| Formula | Symmetry | Theory | Volume [Å³/atom] |
|---|---|---|---|
| Li4Pa3PuSe8 | R-3m, No. 166 | r2SCAN meta-GGA | 23.6 |
| BOS | P1, No. 1 | r2SCAN+rVV10 | 14.7 |
| Y6S5 | C2/m, No. 12 | r2SCAN meta-GGA | 22.6 |
| Sr3Sn4Sb | I4/mcm | r2SCAN meta-GGA | 32.2 |
| K3BN2 | R-3c, No. 167 | r2SCAN meta-GGA | 19.1 |
| NbRh3Al2 | P4/mmm | r2SCAN meta-GGA | 14.0 |
| Mg14NbSb | P-6m2, No. 187 | r2SCAN meta-GGA | 21.9 |
| Ca2Ni5B4 | C2/m, No. 12 | r2SCAN meta-GGA | 11.9 |
| RbLiTcCl6 | P-31c, No. 163 | r2SCAN+rVV10 | 28.1 |
| Na2YTiS4 | P2/m | r2SCAN meta-GGA | 20.7 |
| Tl4Cd3F10 | I4/mmm | r2SCAN meta-GGA | 17.8 |
| Ba2Sr2Bi2Se | I4/mmm, No. 139 | r2SCAN+rVV10 | 41.8 |
| FeGeF4 | Pmn21, No. 31 | r2SCAN+U | 14.4 |
| (H3O)ReO4 | P-1, No. 2 | r2SCAN+rVV10 | 11.1 |
| V6Mo5Fe | Immm, No. 71 | r2SCAN meta-GGA | 14.0 |
| LiAgCuCl4 | Imma | r2SCAN+U | 21.2 |